Simulation summary

adsorbate-free Ir (111) facet, surface Ir atom (bonded to H and 9 Ir, and to Si of the adsorbate; 0.2 Å above the adsorbate-free surface's top heavy atom; one of 4 alike) beside reacted Si2H6 (split into H2Si2 (on Ir) and 4 × H (on Ir)), coverage 0.98 per nm²; r2SCAN+rVV10 (remark: other products may be lower); d(Ir–H): 1.60 Å; length of the shortest iridium–iridium bond: 2.64 Å; longest Ir–Ir bond length: 2.90 Å; iridium–silicon bond distance to the adsorbate: 2.32 Å